crystal; system; functional; remark; work function of the uncoated surface [eV]
bare Cu(111); ordered monolayer of the carboxylic acid C3H6O2 (R-COOH → RCOO* + ½ H2, R = ethyl), 3.64 molecules per nm², 1 per cell; optB88-vdW on rev-vdW-DF2 geometries; "not checked against measurements; noisy by about 0.05 eV"; 5.08